a-InGaZnO4, O atom (bonded to 1 In, 1 Ga and 2 Zn; 3.68 Å from the defect) at an O vacancy (charge +2; the missing O was bonded to 2 In and 1 Zn; nearest metals Zn at 2.0 Å, In at 2.1 Å, In at 2.3 Å, Zn at 2.7 Å and Zn at 3.1 Å) by r²SCAN (remark: not checked against measurements; a learned potential made the glass; without the cell's charged background, about 0.2 eV higher per unit of positive charge; with the core hole its sign may differ) -> O 1s binding energy shift in the initial-state approximation, relative to the O mean in the pristine film 0.30 eV, initial-state chemical shift of the O 1s XPS binding energy from the same atom's defect-free value -0.27 eV
amorphous oxide with a metal composition of In:Ga:Zn = 1:1:4, O atom (bonded to 1 In and 3 Zn; 3.82 Å from the defect) at interstitial H (charge -1; as a hydroxyl; nearest metals Zn at 2.5 Å, Zn at 2.5 Å, Zn at 2.5 Å, Zn at 2.6 Å and Zn at 3.1 Å) by r²SCAN (remark: not checked against measurements; a learned potential made the glass; metals trap two of the electrons, and in HSE06 such forms are almost never as stable as charge +1; without the cell's charged background, about 0.2 eV higher per unit of positive charge; with the core hole its sign may differ) -> O 1s binding energy shift in the initial-state approximation, relative to the O mean in the pristine film 0.37 eV, initial-state chemical shift of the O 1s XPS binding energy from the same atom's defect-free value -0.03 eV
amorphous In-Zn oxide (In:Zn = 1:3), O atom (neighbours Zn at 1.97 Å (which has 4 O), Zn at 1.99 Å (4 O), Zn at 1.99 Å (4 O), In at 2.16 Å (5 O)), defect-free, quenched sample 1 by r²SCAN (remark: not checked against measurements; a learned potential made the glass) -> O 1s binding energy shift in the initial-state approximation, relative to the O mean in the pristine film 0.48 eV
amorphous In-Ga oxide (In:Ga = 1:1), O atom (bonded to 3 In; 3.05 Å from the defect) at an O vacancy holding two H (charge 0; as two H on metals; the missing O was bonded to 1 In and 2 Ga; nearest metals Ga at 1.9 Å, Ga at 2.0 Å, In at 2.2 Å, In at 3.5 Å and Ga at 3.7 Å) by r²SCAN (remark: not checked against measurements; a learned potential made the glass; with the core hole its sign may differ) -> O 1s binding energy shift in the initial-state approximation, relative to the O mean in the pristine film -0.28 eV, initial-state chemical shift of the O 1s XPS binding energy from the same atom's defect-free value 0.09 eV
amorphous Ga2O3, O atom (bonded to 3 Ga; 2.84 Å from the defect) at interstitial H (charge +1; as a hydroxyl; nearest metals Ga at 2.4 Å, Ga at 2.5 Å, Ga at 3.0 Å, Ga at 3.3 Å and Ga at 3.4 Å) by r²SCAN (remark: not checked against measurements; a learned potential made the glass; without the cell's charged background, about 0.2 eV higher per unit of positive charge; with the core hole its sign may differ) -> O 1s binding energy shift in the initial-state approximation, relative to the O mean in the pristine film 0.30 eV, initial-state chemical shift of the O 1s XPS binding energy from the same atom's defect-free value 0.08 eV
In-Ga-O in the amorphous phase (In:Ga at. ratio 3:1), O atom (bonded to 4 In; 3.29 Å from the defect) at an O vacancy (charge +2; the missing O was bonded to 3 In; nearest metals In at 2.2 Å, In at 2.3 Å, In at 2.3 Å, In at 3.6 Å and In at 3.6 Å) by r²SCAN (remark: not checked against measurements; a learned potential made the glass; without the cell's charged background, about 0.2 eV higher per unit of positive charge; with the core hole its sign may differ) -> O 1s binding energy shift in the initial-state approximation, relative to the O mean in the pristine film -0.02 eV, initial-state chemical shift of the O 1s XPS binding energy from the same atom's defect-free value 0.20 eV
amorphous In-Zn oxide (In:Zn = 1:1), O atom (bonded to 1 In and 3 Zn; 3.69 Å from the defect) at interstitial H (charge -1; as H on metal; nearest metals Zn at 1.7 Å, In at 1.8 Å, Zn at 2.5 Å, In at 2.8 Å and Zn at 3.3 Å) by r²SCAN (remark: not checked against measurements; a learned potential made the glass; usually not the lowest form at this charge; without the cell's charged background, about 0.2 eV higher per unit of positive charge; with the core hole its sign may differ) -> O 1s binding energy shift in the initial-state approximation, relative to the O mean in the pristine film 0.26 eV, initial-state chemical shift of the O 1s XPS binding energy from the same atom's defect-free value 0.12 eV
amorphous oxide with a metal composition of In:Ga:Zn = 1:1:2, O atom (bonded to 1 In, 1 Ga and 1 Zn; 2.75 Å from the defect) at an O vacancy holding two H (charge +2; as one H on metal and a hydroxyl; the missing O was bonded to 1 In, 1 Ga and 2 Zn; nearest metals In at 2.0 Å, Zn at 2.2 Å, Zn at 2.4 Å, Ga at 2.6 Å and Zn at 3.5 Å) by r²SCAN (remark: not checked against measurements; a learned potential made the glass; includes a lasting rearrangement of the glass; without the cell's charged background, about 0.2 eV higher per unit of positive charge; with the core hole its sign may differ) -> O 1s binding energy shift in the initial-state approximation, relative to the O mean in the pristine film 0.00 eV, initial-state chemical shift of the O 1s XPS binding energy from the same atom's defect-free value 0.26 eV
amorphous In-Ga-Zn oxide (In:Ga:Zn = 2:1:2), O atom (bonded to 2 In and 1 Ga; to 2 In, 1 Ga and 1 Zn without the defect; 3.05 Å from the defect) at interstitial H (charge -1; as a hydroxyl; nearest metals Zn at 2.5 Å, In at 2.6 Å, Ga at 2.6 Å, Zn at 2.6 Å and Zn at 2.7 Å) by r²SCAN (remark: not checked against measurements; a learned potential made the glass; it may ionize in a larger cell; metals trap two of the electrons, and in HSE06 such forms are almost never as stable as charge +1; without the cell's charged background, about 0.2 eV higher per unit of positive charge; with the core hole its sign may differ) -> O 1s binding energy shift in the initial-state approximation, relative to the O mean in the pristine film 0.04 eV, initial-state chemical shift of the O 1s XPS binding energy from the same atom's defect-free value -0.36 eV
amorphous In-Ga-Zn oxide (In:Ga:Zn = 3:2:1), O atom (bonded to 1 In and 2 Ga; 3.47 Å from the defect) at interstitial H (charge +1; as a hydroxyl; nearest metals Ga at 2.4 Å, Zn at 2.5 Å, Ga at 3.1 Å, In at 3.2 Å and Zn at 3.7 Å) by r²SCAN (remark: not checked against measurements; a learned potential made the glass; without the cell's charged background, about 0.2 eV higher per unit of positive charge; with the core hole its sign may differ) -> O 1s binding energy shift in the initial-state approximation, relative to the O mean in the pristine film 0.35 eV, initial-state chemical shift of the O 1s XPS binding energy from the same atom's defect-free value 0.14 eV
amorphous oxide with a metal composition of In:Ga:Zn = 10:1:1, O atom (bonded to 2 In and 2 Zn; 2.31 Å from the defect) at an O vacancy (charge +2; the missing O was bonded to 3 In and 1 Zn; nearest metals Zn at 2.3 Å, In at 2.3 Å, In at 2.4 Å, In at 2.7 Å and Zn at 3.1 Å) by r²SCAN (remark: not checked against measurements; a learned potential made the glass; without the cell's charged background, about 0.2 eV higher per unit of positive charge; with the core hole its sign may differ) -> O 1s binding energy shift in the initial-state approximation, relative to the O mean in the pristine film 0.70 eV, initial-state chemical shift of the O 1s XPS binding energy from the same atom's defect-free value 0.52 eV
amorphous oxide with a metal composition of In:Ga:Zn = 2:2:1, O atom (bonded to 1 In, 2 Ga and 1 Zn; 3.42 Å from the defect) at interstitial H (charge +1; as a hydroxyl; nearest metals Ga at 2.2 Å, Ga at 2.5 Å, Ga at 2.7 Å, In at 2.8 Å and Ga at 3.3 Å) by r²SCAN (remark: not checked against measurements; a learned potential made the glass; without the cell's charged background, about 0.2 eV higher per unit of positive charge; with the core hole its sign may differ) -> O 1s binding energy shift in the initial-state approximation, relative to the O mean in the pristine film -0.08 eV, initial-state chemical shift of the O 1s XPS binding energy from the same atom's defect-free value 0.01 eV
amorphous oxide with a metal composition of In:Ga:Zn = 1:4:1, O atom (bonded to 1 In and 2 Ga; 3.58 Å from the defect) at interstitial H (charge +1; as a hydroxyl; nearest metals Ga at 2.4 Å, Ga at 2.5 Å, Ga at 2.6 Å, Ga at 2.6 Å and In at 2.7 Å) by r²SCAN (remark: not checked against measurements; a learned potential made the glass; without the cell's charged background, about 0.2 eV higher per unit of positive charge; with the core hole its sign may differ) -> O 1s binding energy shift in the initial-state approximation, relative to the O mean in the pristine film 0.55 eV, initial-state chemical shift of the O 1s XPS binding energy from the same atom's defect-free value 0.13 eV